[Boltzmann equation in r²SCAN+rVV10] CaNd2Te4 (I-42d): relative coherence contribution to the lattice thermal conductivity at room temperature (BTE, r2SCAN) = 22.70 %, r2SCAN Boltzmann-transport lattice thermal conductivity anisotropy (highest/lowest direction) at room temperature = 1.01, lattice contribution to the thermal conductivity along the least conducting axis at room temperature, calculated by solving the BTE with the r²SCAN functional = 0.82 W/m·K, average frequency-normalised phonon broadening at room temperature from r2SCAN including dispersion interactions = 2.8 %, average lattice thermal conductivity at room temperature from the Boltzmann transport equation with r2SCAN = 0.82 W/m·K
[Boltzmann equation in r²SCAN] CaIn2O4 (Fd-3m): relative coherence contribution to the lattice thermal conductivity at room temperature (BTE, r2SCAN) = 3.94 %, r2SCAN Boltzmann-transport lattice thermal conductivity anisotropy (highest/lowest direction) at room temperature = 1.00, lattice contribution to the thermal conductivity along the least conducting axis at room temperature, calculated by solving the BTE with the r²SCAN functional = 14.71 W/m·K, mean relative phonon linewidth at room temperature (r2SCAN) = 1.6 %, average lattice thermal conductivity at room temperature from the Boltzmann transport equation with r2SCAN = 14.71 W/m·K
[Boltzmann equation in r²SCAN] BaBi2O6 (P-31m): relative coherence contribution to the lattice thermal conductivity at room temperature (BTE, r2SCAN) = 3.28 %, r2SCAN Boltzmann-transport lattice thermal conductivity anisotropy (highest/lowest direction) at room temperature = 1.90, lattice contribution to the thermal conductivity along the least conducting axis at room temperature, calculated by solving the BTE with the r²SCAN functional = 2.60 W/m·K, mean relative phonon linewidth at room temperature (r2SCAN) = 1.5 %, average κL (r2SCAN, 300 K) = 4.17 W/m·K
[Boltzmann equation in r²SCAN] ordered RbGa0.5Al0.5Sn2 (P2_1): relative coherence contribution to the lattice thermal conductivity at room temperature (BTE, r2SCAN) = 15.14 %, r2SCAN Boltzmann-transport lattice thermal conductivity anisotropy (highest/lowest direction) at room temperature = 1.44, lattice contribution to the thermal conductivity along the least conducting axis at room temperature, calculated by solving the BTE with the r²SCAN functional = 0.70 W/m·K, average frequency-normalised phonon linewidth at room temperature (Boltzmann transport, r2SCAN) = 3.02 %, average lattice thermal conductivity at room temperature from the Boltzmann transport equation with r2SCAN = 0.90 W/m·K
[Boltzmann equation in r²SCAN] YGeAsO6 (P-31c): relative coherence contribution to the lattice thermal conductivity at room temperature (BTE, r2SCAN) = 3.15 %, r2SCAN Boltzmann-transport lattice thermal conductivity anisotropy (highest/lowest direction) at room temperature = 1.35, lattice contribution to the thermal conductivity along the least conducting axis at room temperature, calculated by solving the BTE with the r²SCAN functional = 12.29 W/m·K, average frequency-normalised phonon linewidth at room temperature (Boltzmann transport, r2SCAN) = 0.98 %, average κL (r2SCAN, 300 K) = 15.2 W/m·K
[Boltzmann equation in r²SCAN] GaSbO4 (Cmmm): relative coherence contribution to the lattice thermal conductivity at room temperature (BTE, r2SCAN) = 0.69 %, r2SCAN Boltzmann-transport lattice thermal conductivity anisotropy (highest/lowest direction) at room temperature = 2.32, lattice contribution to the thermal conductivity along the least conducting axis at room temperature, calculated by solving the BTE with the r²SCAN functional = 19.00 W/m·K, mean relative phonon linewidth at room temperature (r2SCAN) = 0.9 %, average κL (r2SCAN, 300 K) = 33.28 W/m·K
[Boltzmann equation in r²SCAN] La4B6O15 (C2/c): relative coherence contribution to the lattice thermal conductivity at room temperature (BTE, r2SCAN) = 16.00 %, average frequency-normalised phonon linewidth at room temperature (Boltzmann transport, r2SCAN) = 1.80 %
[Boltzmann equation in r²SCAN] HfTeO5 (C2/c): relative coherence contribution to the lattice thermal conductivity at room temperature (BTE, r2SCAN) = 3.96 %, r2SCAN Boltzmann-transport lattice thermal conductivity anisotropy (highest/lowest direction) at room temperature = 2.48, lattice contribution to the thermal conductivity along the least conducting axis at room temperature, calculated by solving the BTE with the r²SCAN functional = 8.08 W/m·K, average frequency-normalised phonon linewidth at room temperature (Boltzmann transport, r2SCAN) = 1.54 %, average κL (r2SCAN, 300 K) = 12.5 W/m·K
[Boltzmann equation in r²SCAN] Bi2Mg4O9 (P-3c1): relative coherence contribution to the lattice thermal conductivity at room temperature (BTE, r2SCAN) = 5.00 %, r2SCAN Boltzmann-transport lattice thermal conductivity anisotropy (highest/lowest direction) at room temperature = 1.21, minimum over directions of the r2SCAN lattice thermal conductivity (LTC) at room temperature = 7.50 W/m·K, average frequency-normalised phonon linewidth at room temperature (Boltzmann transport, r2SCAN) = 1.30 %, average lattice thermal conductivity at room temperature from the Boltzmann transport equation with r2SCAN = 8.02 W/m·K
[Boltzmann equation in r²SCAN+rVV10] ordered AgInTe1.5Se0.5 (C2): relative coherence contribution to the lattice thermal conductivity at room temperature (BTE, r2SCAN) = 8.41 %, r2SCAN Boltzmann-transport lattice thermal conductivity anisotropy (highest/lowest direction) at room temperature = 1.09, lattice contribution to the thermal conductivity along the least conducting axis at room temperature, calculated by solving the BTE with the r²SCAN functional = 1.07 W/m·K, average frequency-normalised phonon linewidth at room temperature (Boltzmann transport, r2SCAN) = 6.15 %, average lattice thermal conductivity at room temperature from the Boltzmann transport equation with r2SCAN = 1.11 W/m·K
[Boltzmann equation in r²SCAN+rVV10] CuSbTe2 (P3m1): relative coherence contribution to the lattice thermal conductivity at room temperature (BTE, r2SCAN) = 7.99 %, r2SCAN Boltzmann-transport lattice thermal conductivity anisotropy (highest/lowest direction) at room temperature = 1.50, lattice contribution to the thermal conductivity along the least conducting axis at room temperature, calculated by solving the BTE with the r²SCAN functional = 1.03 W/m·K, average frequency-normalised phonon linewidth at room temperature (Boltzmann transport, r2SCAN) = 4.34 %, average lattice thermal conductivity at room temperature from the Boltzmann transport equation with r2SCAN = 1.37 W/m·K [measured: CuSbTe2 (phase not stated): thermal conductivity = 1.34 W/(m K)]
[Boltzmann equation in r²SCAN] CdIn2GeN4 (Cmc2_1): relative coherence contribution to the lattice thermal conductivity at room temperature (BTE, r2SCAN) = 0.45 %, r2SCAN Boltzmann-transport lattice thermal conductivity anisotropy (highest/lowest direction) at room temperature = 1.20, lattice contribution to the thermal conductivity along the least conducting axis at room temperature, calculated by solving the BTE with the r²SCAN functional = 27.99 W/m·K, average frequency-normalised phonon linewidth at room temperature (Boltzmann transport, r2SCAN) = 0.44 %, average κL (r2SCAN, 300 K) = 30.0 W/m·K
[Boltzmann equation in r²SCAN+rVV10] Sc2TeS2 (Immm): relative coherence contribution to the lattice thermal conductivity at room temperature (BTE, r2SCAN) = 2.34 %, r2SCAN Boltzmann-transport lattice thermal conductivity anisotropy (highest/lowest direction) at room temperature = 1.72, lattice contribution to the thermal conductivity along the least conducting axis at room temperature, calculated by solving the BTE with the r²SCAN functional = 4.66 W/m·K, average frequency-normalised phonon broadening at room temperature from r2SCAN including dispersion interactions = 3.3 %, average lattice thermal conductivity at room temperature from the Boltzmann transport equation with r2SCAN = 6.68 W/m·K
[Boltzmann equation in r²SCAN] 4H-GaN (P63mc): relative coherence contribution to the lattice thermal conductivity at room temperature (BTE, r2SCAN) = 0.00 %, r2SCAN Boltzmann-transport lattice thermal conductivity anisotropy (highest/lowest direction) at room temperature = 1.16, lattice contribution to the thermal conductivity along the least conducting axis at room temperature, calculated by solving the BTE with the r²SCAN functional = 158.30 W/m·K, average frequency-normalised phonon linewidth at room temperature (Boltzmann transport, r2SCAN) = 0.20 %, average κL (r2SCAN, 300 K) = 175.2 W/m·K [measured: GaN (wurtzite, P63mc): thermal conductivity = 2.2 W/(cm K), or 220 W/(m K) (300 K)]
[Boltzmann equation in r²SCAN+rVV10] BeSeO4 (P3_121): relative coherence contribution to the lattice thermal conductivity at room temperature (BTE, r2SCAN) = 5.44 %, r2SCAN Boltzmann-transport lattice thermal conductivity anisotropy (highest/lowest direction) at room temperature = 1.86, lattice contribution to the thermal conductivity along the least conducting axis at room temperature, calculated by solving the BTE with the r²SCAN functional = 5.33 W/m·K, average frequency-normalised phonon linewidth at room temperature (Boltzmann transport, r2SCAN) = 1.50 %, isotropically averaged lattice contribution to the thermal conductivity at room temperature (vdW-corrected r2SCAN) = 6.9 W/m·K
[Boltzmann equation in r²SCAN] LaSbSiO6 (P-31c): relative coherence contribution to the lattice thermal conductivity at room temperature (BTE, r2SCAN) = 4.03 %, r2SCAN Boltzmann-transport lattice thermal conductivity anisotropy (highest/lowest direction) at room temperature = 1.42, lattice contribution to the thermal conductivity along the least conducting axis at room temperature, calculated by solving the BTE with the r²SCAN functional = 6.32 W/m·K, average frequency-normalised phonon linewidth at room temperature (Boltzmann transport, r2SCAN) = 1.16 %, average lattice thermal conductivity at room temperature from the Boltzmann transport equation with r2SCAN = 8.09 W/m·K
[Boltzmann equation in r²SCAN] chalcopyrite-type BeSiP2: relative coherence contribution to the lattice thermal conductivity at room temperature (BTE, r2SCAN) = 0.00 %, r2SCAN Boltzmann-transport lattice thermal conductivity anisotropy (highest/lowest direction) at room temperature = 1.06, lattice contribution to the thermal conductivity along the least conducting axis at room temperature, calculated by solving the BTE with the r²SCAN functional = 124.00 W/m·K, average frequency-normalised phonon linewidth at room temperature (Boltzmann transport, r2SCAN) = 0.20 %, average κL (r2SCAN, 300 K) = 126.34 W/m·K
[Boltzmann equation in r²SCAN] ZrSn3O8 (P2/c): relative coherence contribution to the lattice thermal conductivity at room temperature (BTE, r2SCAN) = 3.00 %, r2SCAN Boltzmann-transport lattice thermal conductivity anisotropy (highest/lowest direction) at room temperature = 1.31, lattice contribution to the thermal conductivity along the least conducting axis at room temperature, calculated by solving the BTE with the r²SCAN functional = 13.07 W/m·K, average frequency-normalised phonon linewidth at room temperature (Boltzmann transport, r2SCAN) = 1.00 %, average lattice thermal conductivity at room temperature from the Boltzmann transport equation with r2SCAN = 15.14 W/m·K
[Boltzmann equation in r²SCAN+rVV10] ordered MgTe0.25Se0.75 (R3m): relative coherence contribution to the lattice thermal conductivity at room temperature (BTE, r2SCAN) = 1.03 %, r2SCAN Boltzmann-transport lattice thermal conductivity anisotropy (highest/lowest direction) at room temperature = 1.59, lattice contribution to the thermal conductivity along the least conducting axis at room temperature, calculated by solving the BTE with the r²SCAN functional = 8.43 W/m·K, average frequency-normalised phonon linewidth at room temperature (Boltzmann transport, r2SCAN) = 0.77 %, average lattice thermal conductivity at room temperature from the Boltzmann transport equation with r2SCAN = 11.71 W/m·K, r²SCAN+rVV10 κl,avg at room temperature and grain size d = 20 nm = 3.1 W/m·K
[Boltzmann equation in r²SCAN] ZnGaPS (R3m): relative coherence contribution to the lattice thermal conductivity at room temperature (BTE, r2SCAN) = 0.32 %, r2SCAN Boltzmann-transport lattice thermal conductivity anisotropy (highest/lowest direction) at room temperature = 1.09, lattice contribution to the thermal conductivity along the least conducting axis at room temperature, calculated by solving the BTE with the r²SCAN functional = 30.32 W/m·K, average frequency-normalised phonon linewidth at room temperature (Boltzmann transport, r2SCAN) = 1.22 %, average lattice thermal conductivity at room temperature from the Boltzmann transport equation with r2SCAN = 31.23 W/m·K, mean phonon thermal conductivity κph at room temperature and 20 nm grain size calculated with the r2SCAN functional = 4.4 W/m·K
[Boltzmann equation in r²SCAN] La3BiO7 (Cmcm): relative coherence contribution to the lattice thermal conductivity at room temperature (BTE, r2SCAN) = 14.74 %, r2SCAN Boltzmann-transport lattice thermal conductivity anisotropy (highest/lowest direction) at room temperature = 1.81, lattice contribution to the thermal conductivity along the least conducting axis at room temperature, calculated by solving the BTE with the r²SCAN functional = 2.38 W/m·K, average frequency-normalised phonon linewidth at room temperature (Boltzmann transport, r2SCAN) = 4.41 %, average lattice thermal conductivity at room temperature from the Boltzmann transport equation with r2SCAN = 3.23 W/m·K
[Boltzmann equation in r²SCAN+rVV10] 4H-InSb: relative coherence contribution to the lattice thermal conductivity at room temperature (BTE, r2SCAN) = 0.78 %, r2SCAN Boltzmann-transport lattice thermal conductivity anisotropy (highest/lowest direction) at room temperature = 1.00, lattice contribution to the thermal conductivity along the least conducting axis at room temperature, calculated by solving the BTE with the r²SCAN functional = 11.35 W/m·K, average frequency-normalised phonon broadening at room temperature from r2SCAN including dispersion interactions = 1.1 %, average lattice thermal conductivity at room temperature from the Boltzmann transport equation with r2SCAN = 11.37 W/m·K [measured: InSb (F-43m): thermal conductivity = 0.18 W/(cm K) (300 K)]
[Boltzmann equation in r²SCAN] Cs2Sr2SbAsO6 (P-3): relative coherence contribution to the lattice thermal conductivity at room temperature (BTE, r2SCAN) = 15.20 %, r2SCAN Boltzmann-transport lattice thermal conductivity anisotropy (highest/lowest direction) at room temperature = 3.48, lattice contribution to the thermal conductivity along the least conducting axis at room temperature, calculated by solving the BTE with the r²SCAN functional = 0.46 W/m·K, average frequency-normalised phonon linewidth at room temperature (Boltzmann transport, r2SCAN) = 3.22 %, average κL (r2SCAN, 300 K) = 1.23 W/m·K
[Boltzmann equation in r²SCAN] Co2Al4O9 (P-3): relative coherence contribution to the lattice thermal conductivity at room temperature (BTE, r2SCAN) = 2.00 %, r2SCAN Boltzmann-transport lattice thermal conductivity anisotropy (highest/lowest direction) at room temperature = 1.03, minimum over directions of the r2SCAN lattice thermal conductivity (LTC) at room temperature = 31.6 W/m·K, average frequency-normalised phonon linewidth at room temperature (Boltzmann transport, r2SCAN) = 0.50 %, average lattice thermal conductivity at room temperature from the Boltzmann transport equation with r2SCAN = 32.24 W/m·K
[Boltzmann equation in r²SCAN] ordered Ga0.5Al0.5Ge0.5Si0.5As (P3m1): relative coherence contribution to the lattice thermal conductivity at room temperature (BTE, r2SCAN) = 0.41 %, r2SCAN Boltzmann-transport lattice thermal conductivity anisotropy (highest/lowest direction) at room temperature = 1.57, lattice contribution to the thermal conductivity along the least conducting axis at room temperature, calculated by solving the BTE with the r²SCAN functional = 31.82 W/m·K, average frequency-normalised phonon linewidth at room temperature (Boltzmann transport, r2SCAN) = 0.30 %, average κL (r2SCAN, 300 K) = 43.8 W/m·K
[Boltzmann equation in r²SCAN+rVV10] ordered CdSb0.5As0.5 (P2_1/c): relative coherence contribution to the lattice thermal conductivity at room temperature (BTE, r2SCAN) = 27.00 %, r2SCAN Boltzmann-transport lattice thermal conductivity anisotropy (highest/lowest direction) at room temperature = 1.44, lattice contribution to the thermal conductivity along the least conducting axis at room temperature, calculated by solving the BTE with the r²SCAN functional = 0.45 W/m·K, average frequency-normalised phonon linewidth at room temperature (Boltzmann transport, r2SCAN) = 5.10 %, average lattice thermal conductivity at room temperature from the Boltzmann transport equation with r2SCAN = 0.57 W/m·K
[Boltzmann equation in r²SCAN] Cs4HgGa12Sb6P4 (I-42m): relative coherence contribution to the lattice thermal conductivity at room temperature (BTE, r2SCAN) = 8.45 %, r2SCAN Boltzmann-transport lattice thermal conductivity anisotropy (highest/lowest direction) at room temperature = 1.01, lattice contribution to the thermal conductivity along the least conducting axis at room temperature, calculated by solving the BTE with the r²SCAN functional = 1.73 W/m·K, average frequency-normalised phonon linewidth at room temperature (Boltzmann transport, r2SCAN) = 1.46 %, average lattice thermal conductivity at room temperature from the Boltzmann transport equation with r2SCAN = 1.74 W/m·K
[Boltzmann equation in r²SCAN] Sr2EuMgSi2O8 (P-1): relative coherence contribution to the lattice thermal conductivity at room temperature (BTE, r2SCAN) = 30.10 %, mean relative phonon linewidth at room temperature (r2SCAN) = 3.9 %
[Boltzmann equation in r²SCAN+rVV10] InGaSeS2 (Cmc2_1): relative coherence contribution to the lattice thermal conductivity at room temperature (BTE, r2SCAN) = 2.00 %, r2SCAN Boltzmann-transport lattice thermal conductivity anisotropy (highest/lowest direction) at room temperature = 6.00, lattice contribution to the thermal conductivity along the least conducting axis at room temperature, calculated by solving the BTE with the r²SCAN functional = 1.11 W/m·K, average frequency-normalised phonon linewidth at room temperature (Boltzmann transport, r2SCAN) = 2.00 %, isotropically averaged lattice contribution to the thermal conductivity at room temperature (vdW-corrected r2SCAN) = 4.56 W/m·K
[Boltzmann equation in r²SCAN] Cd4Se3S (I-42m): relative coherence contribution to the lattice thermal conductivity at room temperature (BTE, r2SCAN) = 1.65 %, r2SCAN Boltzmann-transport lattice thermal conductivity anisotropy (highest/lowest direction) at room temperature = 1.02, lattice contribution to the thermal conductivity along the least conducting axis at room temperature, calculated by solving the BTE with the r²SCAN functional = 7.43 W/m·K, mean relative phonon linewidth at room temperature (r2SCAN) = 2.6 %, average lattice thermal conductivity at room temperature from the Boltzmann transport equation with r2SCAN = 7.51 W/m·K
[Boltzmann equation in r²SCAN] Ca2BiVO6 (Cmc2_1): relative coherence contribution to the lattice thermal conductivity at room temperature (BTE, r2SCAN) = 23.79 %, r2SCAN Boltzmann-transport lattice thermal conductivity anisotropy (highest/lowest direction) at room temperature = 2.51, lattice contribution to the thermal conductivity along the least conducting axis at room temperature, calculated by solving the BTE with the r²SCAN functional = 0.98 W/m·K, average frequency-normalised phonon linewidth at room temperature (Boltzmann transport, r2SCAN) = 3.89 %, average lattice thermal conductivity at room temperature from the Boltzmann transport equation with r2SCAN = 1.66 W/m·K